Calculated properties

Within r2SCAN, CuCrTi2S6 in P312 is found to have a crystallographic density Dx of 3.79 g/cm3 and an E_coh of 4.65 eV/atom.
TiAlRbO4 in #82 was studied in r2SCAN+rVV10, where its crystallographic density Dx equals 2.93 g/cm3 and its E_coh equals 6.05 eV/atom.
Cu24Ge7Sb in #44 was studied in r2SCAN, where its crystallographic density Dx equals 8.85 g/cm3, its energy above the convex hull of competing phases equals 31 meV atom⁻¹, its E_coh equals 3.82 eV/atom and its density of states at the Fermi level equals 0.25 per eV per atom.
Pt4Cu3CaO12 in #204 was studied in r2SCAN+U, where its crystallographic density Dx equals 9.45 g/cm3 and its energy above the convex hull of competing phases equals 35 meV atom⁻¹.